First-principles data

Ni2Cu3 [C2/m] was studied in r2SCAN meta-GGA, where its shear modulus of elasticity equals 72 GPa and its Young's modulus (Y) equals 190 GPa.